With the study of a defect (r2SCAN, against HSE06's band edges), we obtain for a copper atom occupying a gallium lattice site (Cu_Ga) in monoclinic CaGa₂O₄ a defect formation energy (DFE) with EF at the center of the band gap, under defect-favoring growth conditions of 1.48 eV.
Calculations on a silver atom occupying a mercury lattice site (Ag_Hg) in rhombohedral HgCd₄S₅ (space group R3m, rhombohedral) with the study of a defect (r2SCAN, against HSE06's band edges) yield a defect formation energy (DFE) with EF at the center of the band gap, under defect-favoring growth conditions of 0.57 eV.
With the study of a defect (r2SCAN, against HSE06's band edges), we obtain for a sodium interstitial defect (Naᵢ) in tetragonal Al₂SbP (space group I-42d, tetragonal) a defect formation energy (DFE) with EF at the center of the band gap, under defect-favoring growth conditions of 1.27 eV and a ΔEf of the interstitial (EF at mid-gap, μ of the pure element) of 0.61 eV.
With the study of a defect (r2SCAN, against HSE06's band edges), we obtain for a manganese atom occupying a zinc lattice site (Mn_Zn) in orthorhombic SrZn₂O₃ (space group Pmn2₁, orthorhombic) a defect formation energy (DFE) with EF at the center of the band gap, under defect-favoring growth conditions of 0.14 eV.